DFT results

Calculations on IrBe2 in P4/nmm, #129 with r2SCAN meta-GGA yield a density of 11.67 g/cm³, an energy above competing phases of 188 meV/atom, a cohesive energy of 5.33 eV/atom and a states at Fermi level of 0.37 per eV per atom.
With r2SCAN+rVV10, we obtain for Na2PdS2 in Cmc21, #36 a density of 3.67 g/cm³ and a cohesive energy of 3.56 eV/atom.